DFT results

1. D019 Co3Mo (#194): DFT-PBEsol D_calc 10.24 g/cm^3, mean nearest-neighbour distance 2.460 Å, cell length a 5.036 Å, c-axis length 4.028 Å, average distance from the Mo site to its 12 nearest neighbors 2.514 Å; vs measured: a = 5.13 Å (Ni3Sn type)
2. Pd5Al (#59): DFT-r2SCAN D_calc 10.58 g/cm^3, mean nearest-neighbour distance 2.707 Å, cell length a 3.862 Å, lattice constant b 8.248 Å, c-axis length 5.511 Å, average distance from the Pd site to its 12 nearest neighbors 2.748 Å
3. Ba2Ag4Sn3Pb (P-4m2): DFT-r2SCAN D_calc 7.706 g/cm^3, mean nearest-neighbour distance 2.990 Å, cell length a 4.871 Å, c-axis length 11.53 Å, average distance from the Pb site to its 4 nearest neighbors 2.909 Å
4. Ni3In2Bi (#191), 33% unlike-species pairs, P6/mmm ordering: DFT-r2SCAN D_calc 9.468 g/cm^3, mean nearest-neighbour distance 2.655 Å, cell length a 5.325 Å, c-axis length 8.780 Å
5. S (#136): r2SCAN+D3(BJ) D_calc 2.304 g/cm^3, mean nearest-neighbour distance 1.884 Å, cell length a 5.611 Å, c-axis length 2.936 Å, average distance from the S site to the atoms in its nearest-neighbour shell 1.884 Å; vs measured: S (phase not stated): density = 2 g/cm³ (293 K, roll sulfur)
6. NaIn2Cl3 (#71): DFT-HSE06 D_calc 3.341 g/cm^3, mean nearest-neighbour distance 2.946 Å, cell length a 4.152 Å, lattice constant b 6.123 Å, c-axis length 14.03 Å, average distance from the Cl site to its 6 nearest neighbors 3.118 Å
7. Au4Bi3Sb (I4/mmm): DFT-r2SCAN D_calc 12.80 g/cm^3, mean nearest-neighbour distance 2.891 Å, cell length a 5.846 Å, c-axis length 11.66 Å, average distance from the Bi site to its 6 nearest neighbors 2.928 Å
8. MoCo5Si4 (#123): DFT-PBEsol D_calc 7.732 g/cm^3, mean nearest-neighbour distance 2.378 Å, cell length a 2.677 Å, c-axis length 15.07 Å, average distance from the Co site to the atoms in its nearest-neighbour shell 2.478 Å